Simulation summary

compound, space group, method, formation enthalpy [eV atom⁻¹]
Ti2ON2, "P1, No. 1", r2SCAN, -2.13
Y2MnCoGe2C, Cm, r2SCAN, -0.63
Ni6RhPd, "P4/mmm, No. 123", r2SCAN, 0.02
PbTaNbO6, "P-31c, No. 163", r2SCAN, -2.66
La3Ag11, "Immm, No. 71", r2SCAN, -0.21
SrCaSn2As2, "P4mm, No. 99", r²SCAN+rVV10, -0.88
Ag2ZnSn, "P4/mmm, No. 123", r2SCAN, 0.09
Ba5RhAu2, "C2/c, No. 15", r2SCAN, -0.48
KNiCoCl6, "P312, No. 149", r²SCAN+U+rVV10, -1.15
Mn2Rh9Zn, "P4/mmm, No. 123", r2SCAN, -0.19
C9H13Cl2CuN3, "P-1, No. 2", r²SCAN+rVV10, -0.19
Mg2Pt2Ge, "C2/c, No. 15", r2SCAN, -0.75
CsTl2In3F12, "R-3m, No. 166", r2SCAN, -2.67
La2FeCoGe4, "Amm2, No. 38", r2SCAN, -0.59
TlAlSnTe3, Cmcm, r²SCAN+rVV10, -0.41
BaCu4Si2, I4/mcm, r2SCAN, -0.18